Calculations on [Fe(NH3)(OH)(H2O)3]⁺(aq) (trigonal bipyramidal, quintet) with ωB97M-V/SMD//B3LYP-D4 with no outer waters yield an intrinsic atomic orbital charge on Fe of 1.39 e, an intrinsic atomic orbital charge on the ammonia ligand of 0.13 e, a mean intrinsic atomic orbital charge per water ligand of 0.08 e, an intrinsic atomic orbital charge on the hydroxide ligand of -0.76 e, an intrinsic atomic orbital charge on the most positive H of 0.437 e and a spin population on Fe of 3.75.
Calculations on an O atom (bonded to 3 In; 3.08 Å from the defect) at an O vacancy holding two H (charge +2; as one H on metal and a hydroxyl; the missing O was bonded to 2 In and 1 Ga; nearest metals In at 2.1 Å, In at 2.4 Å, Ga at 2.4 Å, Ga at 3.2 Å and Zn at 3.5 Å) in amorphous mixed oxide of indium, gallium and zinc in the atomic proportions 3:1:2 with LAK on r2SCAN geometries (remark: such values missed their lab check; a learned potential made the glass) yield a quadrupole coupling C_Q of ¹⁷O of 5.56 MHz.
Calculations on a substrate-free cubic CeO2 film (Fm-3m fluorite phase, (100) orientation, 6 cation layers) (with 1 adsorbed NH3 per face in a 29 Å² surface unit cell) with r2SCAN+rVV10 (remark: not checked against measurements) yield an effective coordination number in cation layer 1 (counted from the surface, mean of both faces) of 6.6, an effective coordination number in cation layer 2 (counted from the surface, mean of both faces) of 7.9 and an effective coordination number in cation layer 3 (counted from the surface, mean of both faces) of 8.0.
Calculations on gaseous HfF(OH)3 (name: fluorotrihydroxohafnium) with ωB97X-D3(BJ) yield a Hirshfeld charge on the Hf atom of 0.92 e, a Hirshfeld charge on the F atom of -0.30 e and a Hirshfeld charge on each hydroxo ligand of -0.21 e.
Calculations on the fourth transition state in the aqueous cleavage of the Si-O bond of Si(OH)3-OGe(OH)3 (a cluster model of SiGe's oxide) by water (helped by H3PO4) (3 further explicit waters, etchant at 1 mol/L, associative path; at this point: Si-O breaks) with ωB97M-V/SMD//B3LYP-D4 yield a Si-O Wiberg bond order (bond to the leaving group) of 0.22, an intrinsic atomic orbital charge on the central Si of 1.89 e and an intrinsic atomic orbital charge on the leaving O of -0.82 e.
Calculations on an In atom (bonded to 5 O; 2.90 Å from the defect) at interstitial H (charge -1; as a hydroxyl; nearest metals Zn at 2.4 Å, In at 2.6 Å, In at 2.7 Å, In at 2.7 Å and In at 2.8 Å) in amorphous mixed oxide of indium, gallium and zinc in the atomic proportions 5:1:3 with LAK on r2SCAN geometries (remark: such values missed their lab check, which had only other elements; a learned potential made the glass; it may ionize in a larger cell; metals trap two of the electrons, and in HSE06 such forms are almost never as stable as charge +1) yield a quadrupole coupling C_Q of ¹¹⁵In of -197 MHz.
With DLPNO-CCSD(T)/CBS//B3LYP-D4 plus ωB97M-V/SMD solvation, we obtain for Si–N scission by OH⁻(aq) in SiH2(NH2)-NHSiH3 (H-rich nitride/polysilazane cluster model) (3 additional explicit H₂O, etchant at 1 mol L⁻¹, associative reaction path) (remark: this method missed its lab check; ωB97M-V's Si-N barriers are far below those from measured etch rates) a Gibbs energy barrier at 25 °C (largest rise from the reactants or any minimum reached first) of 56.3 kJ/mol and a log10 of the Eyring rate per bond in s⁻¹ (25 °C, 1 mol/L of etchant) of 2.9.
With r2SCAN+rVV10, we obtain for adsorbed NH3 on β-Si3N4(10-10) with surface densities of 4.5 nm⁻² NH2 and 4.5 nm⁻² NH (molecularly adsorbed at 0.76 per nm²) a shortest hydrogen bond (N-H···N, from the surface's H to the acceptor) of 2.12 Å and a largest change in N-H bond length on adsorption of 0.006 Å.
With DD-PBE0 on HSE06 geometries, we obtain for N on Al's site in wurtzite AlN (space group P63mc) (charge -2, spin 1, about Cs symmetry, nucleus: N with 3 Al at 1.79 to 1.80 Å, 2.76 Å from the atom with the most spin, mean of 2 alike) an isotropic ¹⁴N hyperfine coupling a of 5.92 MHz, an axial ¹⁴N hyperfine coupling b (A∥ = a + 2b) of 1.49 MHz, a quadrupole coupling eQVzz/h of ¹⁴N of -0.45 MHz and a net spin on the atom (in its Voronoi cell) of 0.053 electrons.
Calculations on the aqueous cleavage of the Si-O bond of Si(OSiH3)2(CH3)-OSiH3 (a cluster model of a low-k organosilicate) by NH2OH (by its O) (3 additional explicit H₂O, etchant at 1 mol L⁻¹, associative reaction path) with PBE0-D3(BJ)/SMD//B3LYP-D4 (remark: this method missed its lab check) yield a Gibbs energy barrier at 25 °C (largest rise from the reactants or any minimum reached first) of 94.0 kJ/mol and a log10 of the Eyring rate per bond in s⁻¹ (25 °C, 1 mol/L of etchant) of -3.7.
Calculations on a C atom (bonded to 3 C) of intact adsorbed benzaldehyde on amorphous Al2O3 surface at a coverage of 7.2 OH per nm² (surface coverage 0.90 nm⁻²) with r2SCAN ΔSCF on r2SCAN+rVV10 geometries (remark: its lab check passed, but had no case like this; one small patch, and a learned potential made the glass; the surface is metastable, as it has a lower form; less sure, as electrons probably drifted into a level that the hole pulls down) yield a core-level C 1s binding energy (from the vacuum level of the adsorbate-free surface, calibrated to one measured line) of 290.91 eV.
Calculations on hexagonal YPdAl (r2SCAN-optimized geometry) with LAK + Boltzmann transport with a constant mean free path (remark: the same calculation in r2SCAN missed its lab check; may not be converged; so anisotropic that a polycrystal's value can lie far from the mean) yield an ordinary weak-field Hall coefficient at 295 K (negative if electron-like) (field along a) of 0.416 ×10⁻¹⁰ m³/C, an ordinary weak-field Hall coefficient at 295 K (negative if electron-like) (field along c) of 0.113 ×10⁻¹⁰ m³/C and an ordinary weak-field Hall coefficient at 295 K (negative if electron-like) (averaged over directions) of 0.315 ×10⁻¹⁰ m³/C.